Calculated properties

* LaIrGe (I41md): r2SCAN magnetic moment 0.0 μB/atom
* La36Mo5SeO72 (P-1): HSE06 calculated band gap with spin-orbit coupling 3.68 eV
* LiSc2Au3 (P-3m1): r2SCAN volume 18 Å³/atom
* MgSi23 (Pm-3n), interstitial Cd (Cd(i)): r2SCAN binding energy of one added Cd atom -0.27 eV, volume that one added Cd atom takes up 0.0 Å³, change of the cell's net moment with one Cd atom added 0.00 μB
* BaGd2Mn2O7 (P42/mnm): r2SCAN bulk modulus 156 GPa
* LiLuS2 (R-3m): r2SCAN+rVV10 density 5.32 g/cm³, energy above competing phases -84 meV/atom, cohesive energy 5.19 eV/atom
* MgAl2SiN4 (Pmn21): GW (G0W0 from r2SCAN) calculated band gap 6.4 eV
* chalcopyrite magnesium silicon arsenide (I-42d): the study of doping limits (r2SCAN, against HSE06's band edges) n-type doping limit below the conduction-band bottom 0.08 eV, p-type doping limit above the valence-band top 0.04 eV
* La7YTi8Sb8O48 (P312), (0001) surface: r2SCAN surface energy 1.4 J/m2
* YAsS (Pnma), neutral S monovacancy (V(S)), S-rich: r2SCAN formation energy 4.2 eV
* Ba3InIr2O9 (P63/mmc): r2SCAN formation energy -2.0 eV/atom
* Ni8InB15O32 (P1): r2SCAN+U volume 8 Å³/atom
* CaPt2AlSi (P4/nmm), (201) face: r2SCAN surface energy 1.1 J/m2
* Gd3Ni2Ga9 (Immm): r2SCAN shear modulus 61 GPa, Young's modulus 150 GPa
* Sr2CeTi2O7 (I4/mmm): r2SCAN+rVV10 formation energy -3.5 eV/atom
* Pb7SnTe8 (Fm-3m), (100) face: the study of adsorption in HSE06+D4 (starting from r2SCAN+rVV10's structures) (remark: on one of two sides that nearly tie) adsorption energy of S by HSE06+D4 0.88 eV, adsorption energy of O less that of S by HSE06+D4 1.195 eV
* Mg2Ni4C (I41/amd), (100) surface, no spin: r2SCAN surface energy 1.7 J/m2
* pyrargyrite (silver thioantimonite) (R3c): r2SCAN magnetic moment 0.0 μB/atom
* SrCo2Al9 (P6/mmm): r2SCAN shear modulus 68 GPa, Young's modulus 163 GPa
* MgTiGa2 (P4/mmm): r2SCAN magnetic moment 0.0 μB/atom
* Sc3SbSe2 (P-3m1): r2SCAN+rVV10 formation energy -1.6 eV/atom
* B2 HfRu (Pm-3m): r2SCAN+rVV10 density 13.90 g/cm³, energy above competing phases -292 meV/atom, cohesive energy 7.56 eV/atom, states at Fermi level 0.17 per eV per atom
* La2W19O57 (P-1), (102) surface: r2SCAN surface energy 1.1 J/m2
* Cd2ZnSe3 (Imm2), interstitial Co: the study of a defect in DD-RSH-CAM (with r2SCAN+rVV10's lattice and size correction) defect's deepest level by DD-RSH-CAM, from the nearer band edge 0.06 eV
* CaHf(BO3)2 (R-3): r2SCAN formation energy -3.2 eV/atom
* HfZn (Pm-3m), (111) face: r2SCAN surface energy 2.1 J/m2
* Lu2MnZrO6 (P21/c): r2SCAN+U magnetic moment 0.0 μB/atom
* Zr2TcRu (Fm-3m), (211) face: r2SCAN surface energy 2.6 J/m2
* Ba24Sr11GaO36 (Pm): r2SCAN0 (remark: the magnetic order is undecided) largest atomic moment 0.09 μB, magnetisation 0.01 T
* CuPN2 (I-42d): r2SCAN+rVV10 density 5.35 g/cm³, cohesive energy 4.64 eV/atom
* alpha-diniobium carbide (Pnma), face: (2 1 1), rich: C: r2SCAN surface energy of the lowest termination of (211) at the C-rich limit 2.79 J/m², work function of the lowest termination of (211) at the C-rich limit 4.24 eV
* Hf4SnC3 (P63/mmc): r2SCAN shear modulus 132 GPa, Young's modulus 320 GPa